Computed values

rhombohedral InGa₅N₆ (space group R3, rhombohedral), Zn_Ga (site 2 of 3), 20% Zn-doped
functional: TASK
remark: doubtful
total magnetic moment per cell: 0.142 μ_B
maximum local spin moment: 0.020 μ_B

rock salt zinc monoxide, H_O, 25% H-doped
functional: PBE+U
remark: doubtful
total magnetic moment per cell: 0.157 μ_B
maximum local spin moment: 0.019 μ_B

monoclinic ordered MnSe₀.₅Te₀.₅ (space group Cm, monoclinic), neutral V_Se, 32-atom supercell
functional: HSE03
total magnetic moment per cell: 0.000 μ_B
maximum local spin moment: 4.504 μ_B

orthorhombic ordered Mg₀.₅Zn₀.₅Te (space group Pmn2₁, orthorhombic), neutral V_Mg, 32-atom supercell
functional: DFT (PBE)
remark: doubtful: the moment doesn't fit the electron count, so bands are partly filled on this k-mesh
total magnetic moment per cell: 1.248 μ_B
maximum local spin moment: 0.140 μ_B